Calculated properties

At the hybrid DFT (HSE06) level, platinum at the zinc position in zinc-blende ZnS shows a 300 K emission peak width (FWHM) for capture of a VBM hole by the -1 charge state of 0.46 eV.

According to hybrid DFT (HSE06), an interstitial tantalum atom in Mg3CdTe4 [#215] (ordered alloy) (remark: a lower state may be missing; this method missed its lab check on levels) has a 300 K emission peak width (FWHM) for capture of a VBM hole by the +1 charge state of 0.35 eV.

According to DD-RSH-CAM, interstitial Mo in InAlP2 [P-4m2] (remark: a lower state may be missing; this method missed its lab check on levels) has a 300 K emission peak width (FWHM) for capture of a VBM hole by the 0 charge state of 0.25 eV.

At the hybrid DFT (HSE06) level, platinum at the magnesium position in magnesium aluminium oxide spinel shows an emission bandwidth at 300 K for electron capture by a center of charge +1 of 0.75 eV.

According to DD-RSH-CAM, silicon at the selenium position in Ge4SeS3 [#2] (ordered alloy) (remark: not converged with the cell's size; a charge may not be stable) has an emission bandwidth at 300 K for electron capture by a center of charge -1 of 0.27 eV.

At the DD-RSH-CAM level, gold at the magnesium position in MgZn3Se4 [#215] (ordered alloy) (remark: this method missed its lab check on levels) shows an emission bandwidth at 300 K for electron capture by a center of charge 0 of 0.31 eV.

At the hybrid DFT (HSE06) level, cobalt at the zirconium position in hafnium zirconate (HfZrO4) [#2] (ordered alloy) (remark: this method missed its lab check on levels) shows an emission bandwidth at 300 K for electron capture by a center of charge -1 of 0.67 eV.

According to hybrid DFT (HSE06), Ta on Ba's site in rhombohedral BaTiO3 [R3m] has a 300 K emission peak width (FWHM) for capture of a VBM hole by the +2 charge state of 0.64 eV.

According to DD-RSH-CAM, zirconium at the aluminum position in InAl3P4 [#215] (ordered alloy) (remark: this method missed its lab check on levels) has a 300 K emission peak width (FWHM) for capture of a VBM hole by the 0 charge state of 0.22 eV.

At the hybrid DFT (HSE06) level, Au on Y's site in YAG (Y3Al5O12) [Ia-3d] shows a 300 K emission peak width (FWHM) for capture of a VBM hole by the -2 charge state of 0.69 eV.

According to DD-RSH-CAM, iridium at the cadmium position in cadmoselite (cadmium(II) selenide) has an emission bandwidth at 300 K for electron capture by a center of charge +1 of 0.36 eV.